Formula  Space group  Functional  Remark  ΔHf [eV per atom]
MgBiSbF12  P1  LDA  doubtful: it includes the strain energy of another functional's geometry  -2.56
KRuF₆  P312, trigonal  SevenNet-0 (machine-learned potential)  -  -2.08
As2O2Se  I4/mmm  SCAN  doubtful: it includes the strain energy of another functional's geometry  -0.52
YInSe₂  Amm2, orthorhombic  HSE06  -  -1.36
Zn4S2SeTe  Amm2  PBEsol+D3(BJ)  -  -0.59
MoPd5  Cmmm  MACE-MPA-0 (machine-learned potential)  -  -0.07
In₃GaAl₂N₆  P3m1, trigonal  r2SCAN+D3(BJ)-ATM  -  -0.62
ordered Al₀.₈Ga₀.₂As  Imm2, orthorhombic  AM05  doubtful: it includes the strain energy of another functional's geometry  -0.38
SrMgLa₂  Pmm2, orthorhombic  r2SCAN+SOC  -  0.04
Ta4ON  I-4m2  r²SCAN  -  -1.10
AlPSeS₂  C2/m, monoclinic  r2SCAN+D3(BJ)  -  -0.57
BaCa3Te4  Pm-3m  MACE-MPA-0 (machine-learned potential)  -  -1.65
CsCuTe  P6₃/mmc, hexagonal  PET-OMat-S+D3(BJ) (machine-learned potential)  -  -0.51
NbAl  Cmmm, orthorhombic  MS1  -  -0.32
InGa₂Sb₃  C222, orthorhombic  r2SCAN+rVV10+SOC  doubtful: it includes the strain energy of another functional's geometry  -0.19
Ba2CuZn  R3m  vdW-DF  -  -0.18